{"formula": "wurtzite GaN", "sg": "P6₃mc", "case": "hydrogen in an interstitial position (Hᵢ), q = -1", "xc": "hybrid DFT (HSE06)", "on-site spring constant k_min of hydrogen in the most compliant direction [eV/Å²]": 5.5, "on-site force constant of H along the intermediate principal axis [eV/Å²]": 7.6, "H self-force constant along the stiffest principal axis [eV/Å²]": 7.6}
{"formula": "corundum-type Ga₂O₃", "case": "hydrogen at the oxygen position (H(O)), q = +1", "xc": "DFT (PBEsol)", "on-site spring constant k_min of hydrogen in the most compliant direction [eV/Å²]": 2.2, "on-site force constant of H along the intermediate principal axis [eV/Å²]": 3.2, "H self-force constant along the stiffest principal axis [eV/Å²]": 4.8}
{"formula": "MgO", "sg": "Fm-3m", "case": "hydrogen in an interstitial position (Hᵢ), q = +1", "xc": "hybrid DFT (HSE06)", "on-site spring constant k_min of hydrogen in the most compliant direction [eV/Å²]": 4.4, "on-site force constant of H along the intermediate principal axis [eV/Å²]": 4.4, "H self-force constant along the stiffest principal axis [eV/Å²]": 44.3}
{"formula": "zinc-blende GeSi", "case": "hydrogen in an interstitial position (Hᵢ), modeled as ordered, charge state q = -1", "xc": "hybrid DFT (HSE06)", "remark": "from a small supercell, whose images affect the defect strongly", "on-site spring constant k_min of hydrogen in the most compliant direction [eV/Å²]": 2.4, "on-site force constant of H along the intermediate principal axis [eV/Å²]": 2.4, "H self-force constant along the stiffest principal axis [eV/Å²]": 7.2}
{"formula": "zinc-blende GaP", "case": "hydrogen in an interstitial position (Hᵢ), q = -1", "xc": "DFT (r2SCAN)", "on-site spring constant k_min of hydrogen in the most compliant direction [eV/Å²]": 2.4, "on-site force constant of H along the intermediate principal axis [eV/Å²]": 2.4, "H self-force constant along the stiffest principal axis [eV/Å²]": 6.3}
{"formula": "C", "sg": "Fd-3m", "case": "H on C's site, charge -1, 2 unpaired electrons, H relaxed off the site", "xc": "DFT (r2SCAN)", "on-site spring constant k_min of hydrogen in the most compliant direction [eV/Å²]": 6.2, "on-site force constant of H along the intermediate principal axis [eV/Å²]": 6.2, "H self-force constant along the stiffest principal axis [eV/Å²]": 33.3}
{"formula": "cubic GaAs", "case": "hydrogen in an interstitial position (Hᵢ), q = -1", "xc": "hybrid DFT (HSE06)", "remark": "from a small supercell, whose images affect the defect strongly", "on-site spring constant k_min of hydrogen in the most compliant direction [eV/Å²]": 2.1, "on-site force constant of H along the intermediate principal axis [eV/Å²]": 2.1, "H self-force constant along the stiffest principal axis [eV/Å²]": 8.2}
{"formula": "wurtzite AlN", "sg": "P6₃mc", "case": "hydrogen in an interstitial position (Hᵢ), q = +1", "xc": "hybrid DFT (HSE06)", "remark": "rough, as an atom is too loosely held to be harmonic", "on-site spring constant k_min of hydrogen in the most compliant direction [eV/Å²]": 0.9, "on-site force constant of H along the intermediate principal axis [eV/Å²]": 0.9, "H self-force constant along the stiffest principal axis [eV/Å²]": 47.3}
{"formula": "3C-SiC", "case": "hydrogen at the carbon position (H(C)), q = +3", "xc": "DFT (r2SCAN)", "remark": "rough, as an atom is too loosely held to be harmonic", "on-site spring constant k_min of hydrogen in the most compliant direction [eV/Å²]": 1.6, "on-site force constant of H along the intermediate principal axis [eV/Å²]": 1.6, "H self-force constant along the stiffest principal axis [eV/Å²]": 2.8}
{"formula": "monoclinic HfO₂", "sg": "P2₁/c", "case": "hydrogen in an interstitial position (Hᵢ), q = -1", "xc": "DFT (r2SCAN)", "on-site spring constant k_min of hydrogen in the most compliant direction [eV/Å²]": 3.2, "on-site force constant of H along the intermediate principal axis [eV/Å²]": 7.2, "H self-force constant along the stiffest principal axis [eV/Å²]": 8.7}
{"formula": "cubic BP", "case": "hydrogen at the phosphorus position (H(P)), charge-neutral defect, H displaced from the lattice site after relaxation", "xc": "DFT (r2SCAN)", "on-site spring constant k_min of hydrogen in the most compliant direction [eV/Å²]": 2.8, "on-site force constant of H along the intermediate principal axis [eV/Å²]": 2.8, "H self-force constant along the stiffest principal axis [eV/Å²]": 24.8}
{"formula": "ZnInGaO4", "sg": "R3m", "case": "interstitial H, ordered model, charge +1", "xc": "DFT (r2SCAN)", "remark": "rough, as an atom is too loosely held to be harmonic", "on-site spring constant k_min of hydrogen in the most compliant direction [eV/Å²]": 1.8, "on-site force constant of H along the intermediate principal axis [eV/Å²]": 1.8, "H self-force constant along the stiffest principal axis [eV/Å²]": 48.1}
{"formula": "wurtzite InN", "sg": "P63mc", "case": "H on N's site, charge +2", "xc": "DFT (r2SCAN)", "remark": "rough, as an atom is too loosely held to be harmonic", "on-site spring constant k_min of hydrogen in the most compliant direction [eV/Å²]": 1.1, "on-site force constant of H along the intermediate principal axis [eV/Å²]": 1.1, "H self-force constant along the stiffest principal axis [eV/Å²]": 1.3}
{"formula": "baddeleyite (ZrO₂)", "case": "hydrogen at the oxygen position (H(O)), O site with CN = 3, net defect charge +1 e", "xc": "DFT (r2SCAN)", "on-site spring constant k_min of hydrogen in the most compliant direction [eV/Å²]": 1.9, "on-site force constant of H along the intermediate principal axis [eV/Å²]": 4.4, "H self-force constant along the stiffest principal axis [eV/Å²]": 6.6}
{"formula": "zinc-blende AlAs", "case": "hydrogen at the arsenic position (H(As)), neutral charge state, relaxed off-site H, interstitial-vacancy-like configuration", "xc": "hybrid DFT (HSE06)", "on-site spring constant k_min of hydrogen in the most compliant direction [eV/Å²]": 1.6, "on-site force constant of H along the intermediate principal axis [eV/Å²]": 1.8, "H self-force constant along the stiffest principal axis [eV/Å²]": 4.5}
{"formula": "c-BN", "case": "hydrogen in an interstitial position (Hᵢ), q = -1", "xc": "DFT (r2SCAN)", "on-site spring constant k_min of hydrogen in the most compliant direction [eV/Å²]": 13.1, "on-site force constant of H along the intermediate principal axis [eV/Å²]": 13.1, "H self-force constant along the stiffest principal axis [eV/Å²]": 25.0}